| formula | symmetry | system | theory | result |
|---|---|---|---|---|
| Sc3PtAl3Ge2 | P-62m | - | r2SCAN meta-GGA | calculated energy gap 0.0 eV |
| Sc$_{6}$CAs$_{2}$ | P2$_{1}$/c | (100) surface | r2SCAN meta-GGA | vacuum work function 2.9 eV |
| Ti$_{5}$Fe$_{7}$O$_{18}$ | P1 | - | HSE06, on the structure from r2SCAN+U+rVV10, of the electrons alone, at long wavelengths | optical birefringence 0.254; index of refraction 2.407 |
| InTa$_{8}$C$_{4}$ | C2/m | - | r2SCAN meta-GGA | cell volume per atom 14 A^3/atom |
| Ga$_{2}$MoTi$_{3}$ | P$\bar{3}$m1 | - | r2SCAN meta-GGA | ρ 6.75 g/cc; E$_{compound}$ − E$_{competing}$ phases -45 meV/atom; cohesive energy 4.73 eV/atom; Fermi-level density of states 0.44 per eV per atom |
| MnPd2Ag | I4/mmm | - | r2SCAN, with independent particles | optical constant k of the film at 193 nm 1.45; 193 nm refractive index (RI) of the film 1.02; thickness for OD 3 at 193 nm 78 nm |
| Ge$_{4}$SiTe$_{6}$ | Cc | - | r2SCAN+rVV10 | ρ 5.21 g/cc; E$_{compound}$ − E$_{competing}$ phases 144 meV/atom; cohesive energy 3.21 eV/atom |
| Bi$_{3}$Au | R$\bar{3}$m | - | r2SCAN+rVV10 | shear modulus of elasticity 21 GPa; E 57 GPa |
| In$_{2}$Se | P$\bar{3}$m1 | (02$\bar{2}$1) surface | r2SCAN+rVV10 | surface energy 0.4 J/m^2 |
| chalcopyrite LiInSe2 | I-42d | - | r2SCAN+rVV10 | formation energy -1.0 eV/atom |
| ZrBiO$_{4}$ | P$\bar{1}$ | - | Boltzmann equation in r2SCAN | r2SCAN BTE coherent share of κ$_{lat}$ at room temperature 23.45 %; κ$_{L}$,max/κ$_{L}$,min at room temperature (r2SCAN, BTE) 1.18; r2SCAN BTE phonon thermal conductivity κ$_{ph}$ in the direction of poorest heat conduction at room temperature 2.13 W/(m·K); r2SCAN Boltzmann-equation mean phonon linewidth relative to frequency at room temperature 3.16 %; average lattice thermal conductivity at room temperature (r2SCAN) 2.3 W/(m·K) |
| X2-type Dy$_{2}$SiO$_{5}$ | - | gap: HSE06, wavelength: 589, thickness: 500 | r2SCAN with independent particles and HSE06's gap, at long wavelengths | n(0) (IPA) 1.781; long-wavelength birefringence in the independent-particle approximation 0.023 |
| Ni3Se8 | R-3 | - | r2SCAN, with independent particles | optical constant k of the film at 193 nm 1.49; 193 nm refractive index (RI) of the film 1.95 |
| Pb$_{6}$S$_{5}$ | C2/m | (10$\bar{1}$) surface | r2SCAN+rVV10 | surface energy 0.3 J/m^2 |
| Bi$_{10}$Te$_{3}$ | R$\bar{3}$m | - | r2SCAN+D4 | net magnetization 0.0 μ_B/atom |
| Bi$_{2}$Pt$_{3}$S$_{2}$ | I2$_{1}$3 | - | r2SCAN meta-GGA | shear modulus of elasticity 13 GPa; E 36 GPa |